compound	space group	case	theory	remark	result
amorphous phase of In-Ga-Zn-O with 3:2:1 cation stoichiometry	-	O atom (neighbours Ga at 1.93 Å (which has 4 O), Ga at 1.99 Å (5 O), Zn at 2.06 Å (4 O), In at 2.29 Å (6 O); 2.32 Å from the defect) at an O vacancy with one H 6.8 Å away (charge +1; as H on metal; the missing O was bonded to 2 In, 1 Ga and 1 Zn; the metals nearest to the vacant site are Zn at 1.9 Å, In at 1.9 Å, Ga at 2.3 Å, In at 2.5 Å and In at 3.4 Å)	HSE06 ΔSCF on r2SCAN geometries	not checked against measurements; a learned potential made the glass; includes a lasting rearrangement of the glass; without the cell's charged background, about 0.2 eV higher per unit of positive charge	E_B(O 1s) − ⟨E_B(O 1s, defect-free film)⟩ 0.83 eV
transition state in the aqueous cleavage of the Si-O bond of Si(C(CH3)3)(CH3)2-OSiH3 (a cluster model of a silylated oxide or low-k film) by HF with H3O⁺	-	3 further explicit waters, etchant at 1 mol/L, its parts already together, direct path with no adduct; at this point: Si-F forms, Si-O breaks and 3 H transfers	B3LYP-D4/C-PCM	-	interatomic distance r(Si-O) for the bond to the departing group 1.913 Å; magnitude of the imaginary frequency ν‡ 252 cm-1; silicon–fluorine separation along the forming bond 2.184 Å; angle θ between the incipient bond and the bond to the leaving group (LG) 173 °
Pca2₁ Hf0.25Zr0.75O2 with 6.25% Sr on cation sites, compensated by vacancies on 3.12% of O sites	-	stress-free, one quasi-random Zr23Hf7Sr2O62 cell	r2SCAN+rVV10	not checked against measurements	average high-frequency dielectric constant ε_∞ 4.85
Sn_3 cluster on monolayer WS2	-	lowest form found, unreacted with the surface	PBEsol	the same calculation in r2SCAN+rVV10 missed its lab check; the program warned about an electronic state	per-atom atomisation energy of the adsorbed cluster into gas-phase atoms, leaving the clean slab 2.36 eV
dissociation of adsorbed SiCl3OH into adsorbed SiCl2OH and Cl on Mo/Si-terminated tetragonal MoSi2(110)	-	-	rev-vdW-DF2	this method missed its lab check	activation barrier relative to the adsorbed reactant 0.03 eV; energy of the activated complex relative to the reactant in the gas phase -1.71 eV
gaseous B(CO)	-	name: carbonylboron	binary-encounter-Bethe (BEB) theory on G0W0 levels//ωB97X-D3(BJ)	this method missed its lab check	σ_max (total electron-impact ionization) 5.00 Å²
the reaction SiH4* → SiH3* + H* on Si-terminated MnP-type RhSi(011) (axes b < a < c) precovered with 15.2 Si per nm²	-	1.58 nm² cell	RPBE//rev-vdW-DF2	not checked against measurements	ΔE_rxn (species adsorbed separately) -1.06 eV
clean Al(110) + 4.4 Cl/nm²	-	recoil ejection of Al from the surface, kick along the outward normal to the Al atom, which has 7 Al-Al and 2 Al-Cl bonds to the surface and lies 2.12 Å below the highest atom, 0.90 nm² cell at 0 K	r2SCAN molecular dynamics	this method missed its lab check on differences between elements' cohesive energies; it probably has to squeeze past another atom	energy threshold for recoil-induced ejection (E_thr) 9.89 eV; E_th(recoil)/E_removal(frozen atoms) 2.39
O vacancy with 2 N in place of 2 O beside it near the interface of orthorhombic HfO2(100) on amorphous SiO2	-	0.3 Å into the orthorhombic HfO2 from interface 1	HSE06	one site in one model; the defect moves or rebonds away from this site; this method missed its lab check	isotropic N-14 hyperfine coupling constant of the atom with the largest spin density, charge state +1 29.4 MHz
ordered GeSe0.75S0.25	#2	potassium dopant on a germanium site, an ordered alloy, on the 2i site with 1 S + 2 Se neighbours at a mean 2.53 Å, with the pure elements as reservoirs	r2SCAN+rVV10 with HSE06 band edges	not checked against measurements	E_form (E_F at midgap) -2.02 eV; lowest-formation-energy charge state at midgap -1 e
cubic zinc-blende AlN with 25% of the cations substituted by Be and 25% by Sn	-	stress-free, one quasi-random Al24Be12Sn12N48 cell	r2SCAN+rVV10	-	V per cation 21.53 Å^3
extra O atom at an interstitial site near the amorphous HfO2/amorphous InGaZnO4 interface	-	6.1 Å into the amorphous InGaZnO4 from interface 1, bonded to 1 In + 1 O + 1 Zn at charge 0, bonded to 3 Ga + 1 In at charge -2	r2SCAN	one site in one model; one charge is only metastable; the glass itself may hold the carrier; the same calculation in HSE06 missed its lab check	(0/-1) charge transition level above the a-InGaZnO4 VBM 1.52 eV
a (111) superlattice of rock-salt MgO and CaO	-	3 and 1 cation planes in turn, stress-free, space group R-3m	HSE06 on r2SCAN+rVV10 geometries	not checked against measurements	theoretical E_g 6.1 eV
rhombohedral YOF	R-3m	Pt on Y's site	r2SCAN with HSE06 band edges	spin-orbit coupling matters here, and is left out; less sure for a partly filled d or f shell; the host's gap may be too narrow	(-1/-3) defect level above the top of the valence band 4.56 eV; (-1/-3) defect level below the bottom of the conduction band 2.08 eV
amorphous phase of In-Ga-Zn-O with 3:1:1 cation stoichiometry	-	O atom (of those within 4 Å) whose 1s level changes most at an O vacancy (charge 0)	HSE06 on r2SCAN geometries	such values missed their lab check; a learned potential made the glass; some sites may ionize in a larger cell; some sites aren't minima in HSE06; some sites include a lasting rearrangement of the glass	site-averaged ¹⁷O quadrupolar coupling magnitude abs(C_Q) over 6 sites bonded to 3 In 5.25 MHz; 4-site mean of the magnitude of C_Q = eQV_zz/h for O-17 bound to 3 In and 1 Ga 2.58 MHz; average absolute quadrupolar coupling constant C_Q of O-17, 3 sites bonded to 1 In, 1 Ga and 2 Zn 2.97 MHz
a-InZnO (In:Zn = 5:1)	-	In atom (bonded to 6 O; to 5 O without the defect; 3.78 Å from the defect) at an O vacancy (charge 0; the missing O was bonded to 3 In; nearest metals In at 1.5 Å, In at 1.9 Å, In at 2.7 Å, In at 2.8 Å and Zn at 2.9 Å)	LAK on r2SCAN geometries	such values missed their lab check, which had only other elements; a learned potential made the glass	QCC C_Q for In-115 108 MHz